First-principles data

Task: estimate the r²SCAN+D3(BJ) result for the Pb_V defect (4-fold site) in β-vanadium(V) oxide (on 1 of 8 sublattice sites).
Answer: lattice parameter a 6.633 Å, unit-cell parameter b 3.501 Å, cell length c 6.849 Å, doped-site bond distance d_avg, averaged over the 4 nearest neighbours 2.107 Å and change in cell volume per atom 1.297 %

Q: What does DFT (PBEsol) give for Cs₂CaZn₂Se₂S₂ (space group C2/m, #12)?
A: The effective mass of electrons is 0.25 mₑ.

Task: estimate the HSE06+D3 result for TaV₃Se₁₀ (space group Pm, #6).
Answer: theoretical energy gap 1.04 eV

Task: estimate the DFT (r2SCAN) result for Sc₂IrNi₃ (space group R3̄m, #166).
Answer: cell volume per atom 14.2 Å3/atom

Task: estimate the DFT (PBEsol) result for CoGa₂Al₆ (space group Immm, #71).
Answer: cell volume per atom 16.9 Å3/atom

Task: estimate the DFT (r2SCAN) result for CaZr₂Ir₂ (space group Fmmm, #69).
Answer: theoretical energy gap 0.00 eV

Q: What does DFT (PBEsol) give for Y₂IrSi (space group Amm2, #38)?
A: The minimum optical phonon frequency ω_min at the Γ point (imaginary modes negative) is 91.93 1/cm.

Task: estimate the PET-OMat-S (machine-learned potential) result for the Ga_Si defect in Cu₄NiSi₂S₇ (space group P1, #1) (on 1 of 4 sublattice sites).
Answer: energy of substitution -0.06 eV

Task: estimate the DFT (PBEsol) result for Os substituting for Fe (next to 1 Fe, 7 Ru and 6 V) in V2Ru3Fe3 (space group R3m) (1 in 12).
Answer: lattice parameter a 4.139 Å, cell length c 20.36 Å, doped-site bond distance d_avg, averaged over the 14 nearest neighbours 2.763 Å and change in cell volume per atom 0.500 %

Q: What does hybrid DFT (HSE06) give for BaCa₂MgSnSiO₈ (space group P3, #143) (remark: doubtful: the cell and its end members may not have kept one structure)?
A: The BaCa₂MgSi₂O₈–BaCa₂MgSn₂O₈ mixing energy (P3̄ endmembers as reference) is 29.33 meV per atom.

Task: estimate the DFT (PBEsol) result for the In_Al× defect in ordered In₀.₆Al₀.₄As (space group C2/m, #12) (30 atoms per supercell).
Answer: density of states within about 0.4 eV of the Fermi energy 0.459 states/eV per atom

Q: What does hybrid DFT (HSE06) give for Ta₅Mo₄Pt (110) (space group P4/mmm, #123) (6.8 Å slab)?
A: The theoretical energy gap is 0.00 eV.

Q: What does hybrid DFT (HSE06) give for Ge substituting for Ir in IrSn (space group P-3m1) (1 in 18)?
A: The density of states within about 0.4 eV of the Fermi energy is 0.325 states/eV per atom.

Q: What does SOGGA give for the Cd_Li defect in KLiMgO₂ (space group C2/m, #12) (on 1 of 6 sublattice sites)?
A: The theoretical widest band gap in the vicinity of the Fermi level is 2.393 eV and the theoretical energy gap between occupied and unoccupied states is 0.000 eV.

Q: What does DFT (r2SCAN) give for Ta₆CrAlC₄ (space group P6̄m2, #187)?
A: The density of states within about 0.4 eV of the Fermi energy is 0.316 states/eV per atom.

Q: What does PET-OMat-S (machine-learned potential) give for Ta₃TiRu₂Rh₂Co₄Al₄ (space group Fmm2, #42)?
A: The formation enthalpy is -0.61 eV per atom.